According to r2SCAN ΔSCF on r2SCAN+rVV10 geometries, a surface Ti atom (bonded to 5 O, and to S of the adsorbate; 1.0 Å below the adsorbate-free surface's top heavy atom) beside the adsorbed product of the step H2S → SH* + H* (H2S dissociates at a bond to H) on bare r-TiO₂(110) (rutile phase) (adsorbed at an areal density of 0.87/nm²) (remark: its lab check passed, but had no case like this; the product may have lower forms; less sure for a transition metal in a compound) has a Ti 2p3/2 chemical shift referenced to the substrate's own Ti 2p3/2 line of -0.10 eV, a Ti 2p3/2 XPS shift due to initial-state effects, measured from the substrate's own peak of -0.04 eV and a final-state (screening) contribution to the Ti 2p3/2 binding energy shift from the substrate line of -0.06 eV.
According to RPBE ΔSCF on r2SCAN+rVV10 geometries, a surface Ti atom (bonded to 8 Si, and to S of the adsorbate; 0.1 Å below the adsorbate-free surface's top heavy atom) beside reacted SF4 (split into S (on Si and Ti), 3 × F (on Ti) and F (on Si and Ti)) on bare C54-TiSi2(001) (coverage 0.64 per nm²) (remark: its lab check passed, but had no case like this; the thin slab distorts; the surface is metastable, as it has a lower form; other products may be lower) has a Ti 2p3/2 chemical shift referenced to the substrate's own Ti 2p3/2 line of 0.41 eV.
According to RPBE ΔSCF on r2SCAN+rVV10 geometries, a surface Ti atom (bonded to 5 N, and to Cl of the adsorbate; level with the adsorbate-free surface's top heavy atom; one of 3 alike) beside reacted GaCl3 (split into ClGa (on Ti) and 2 × Cl (on Ti)) on clean (100) surface of TiN (adsorbed at an areal density of 0.86/nm²) (remark: its lab check passed, but had no case like this; other products may be lower) has a Ti 2p3/2 chemical shift referenced to the substrate's own Ti 2p3/2 line of 0.33 eV.